First-principles data

Compound & Symmetry & System & Method & Remark & Result \\
\hline
MoRu2Ir2Al4 intermetallic & P3m1, #156 & neutral aluminum-site vacancy (next to 1 Ir, 3 Mo and 6 Ru), supercell of 36 atoms & rev-vdW-DF2 & - & density of states within about 0.4 eV of the Fermi level 0.631 states/eV per atom \\
PtAl intermetallic & P4/mmm, #123 & - & SevenNet-l3i5 (machine-learned potential) & - & volume 15 Å³/atom \\
ordered Ge0.25Si0.75 & P3m1, #156 & substitutional phosphorus impurity at the germanium site (site 3 of 3), 1 out of 9 & DFT-HSE06 & - & calculated widest gap near the Fermi level 0.629 eV; calculated gap between filled and empty levels 0.000 eV \\
B6P5N & P31m & - & MACE-MPA-0 (machine-learned potential) & - & longitudinal speed of sound in a polycrystal 9.886 km/s; transverse speed of sound in a polycrystal 5.768 km/s; elastic Debye temperature 852.4 K \\
cesium lead bromide CsPbBr3 & I4/mcm, #140 & (100)-oriented surface, slab thickness = 16.6 Å & DFT (LDA) & doubtful: it includes the strain energy of another functional's geometry & surface energy 0.2 J/m2 \\
Hf2CN (11-20) & R-3m, #166 & slab thickness = 9.7 Å & DFT-PBEsol & - & mean distance to the nearest neighbour 2.191 Å; distance between the film's outermost nuclei 8.043 Å; shortest distance between two atoms 2.145 Å \\
SnGeSiN4 & Imma & Ga substituting for Ge, 1 in 4 & DFT-r2SCAN & - & substitution energy 1.0 eV \\
rock-salt YSe (001) & Fm-3m, #225 & slab thickness = 17.1 Å & DFT-PBEsol & - & work function 2.7 eV \\